Computed values

lacroixite (NaAlPO4F), neutral v_F, 48 atoms/cell
functional: DSH
remark: doubtful
calculated largest gap near E<sub>F</sub>: 4.427 eV

ordered HfPtS<sub>1.5</sub>Se<sub>2.5</sub>, 2D sheet
functional: HSE06
remark: doubtful
ionization potential: 6.11 eV

FeZr<sub>3</sub>N (Cmcm), Al-for-Fe substitution (AlFe), 1 out of 6
functional: PBEsol
density of electronic states g(E) within roughly 0.4 eV on either side of the Fermi level: 0.768 states/eV per atom

CaCu3S3 (R-3), neutral S vacancy, 28-atom cell
functional: r2SCAN
average outward relaxation of the first-neighbor shell around the defect: 0.622 Å
largest host-atom relaxation distance: 0.729 Å